DFT results

At the HSE06 level, Sc_{Zr} in half-Heusler PdZrGe in #216 (site fraction 1/8) (remark: doubtful: it includes the strain energy of another functional's geometry) shows a substitution energy of 0.24 eV.

According to AM05, Ni_{Cu} in cubic Cu2Ti3O in #213 (site fraction 1/8) has a near-Fermi-level density of states (DOS, window half-width ≈ 0.4 eV) of 0.959 states/eV per atom.